compound & symmetry & system & functional & result \\
\hline
Ta$_{3}$WMo$_{4}$N$_{4}$ & P4mm & +0.75% biaxial strain in the (001) plane & DFT-PBEsol & lattice parameter along the a axis 3.081 Å; c-axis length 15.40 Å; crystallographic density D$_{x}$ 13.25 g/cm³; mean distance to the closest neighbouring atom 2.158 Å; shortest W nearest-neighbour distance 2.201 Å; longest W bond length in the first coordination shell 2.202 Å \\
GaAlN$_{2}$ & P3m1 & - & DFT-PBEsol & lattice parameter along the a axis 3.147 Å; c-axis length 15.27 Å; crystallographic density D$_{x}$ 4.742 g/cm³; mean distance to the closest neighbouring atom 1.912 Å; shortest N nearest-neighbour distance 1.897 Å; longest N bond length in the first coordination shell 1.964 Å \\